DFT results

According to LDA on r2SCAN+rVV10 geometries, a free-standing (-111) film of 6 cation layers cut from monoclinic (P21/c) ZrO2 (2×1 cell, bare, doped with 2 Al for Zr and 1 O vacancy per 89 Å² cell, dopants in the second cation layer) (remark: not checked against measurements) has an Al solution energy referenced to α-Al2O3 and m-ZrO$_{2}$ of 1.469 eV per Al and a doping-induced change in the vacuum level difference (dopant-side surface minus opposite surface) of -0.20 eV.